DFT results

At the HSE06 hybrid DFT level, a neutral missing gold atom (site 2 of 3) in Pd2Au5Ag (Pbam) (supercell of 32 atoms) shows a near-Fermi-level density of states (DOS, window half-width ≈ 0.4 eV) of 0.241 states/eV per atom. At the DFT (PBEsol) level, Ca2Ti2SnO8(110) surface (C2/m) (10.5 Å thick film) shows an electron affinity χ of 3.16 eV. At the r2SCAN+rVV10 level, the (10-10) surface of WCo4Al (P-3m1) (8.0 Å film) shows a work function φ of 4.56 eV. At the DFT-LDA level, a neutral missing germanium atom (site 8 of 8) in ordered Sn0.4375Si0.0625Ge0.5 (Cm) (supercell of 48 atoms) (remark: doubtful: a label or description may not fit the structure that was computed) shows a near-Fermi-level density of states (DOS, window half-width ≈ 0.4 eV) of 0.169 states/eV per atom.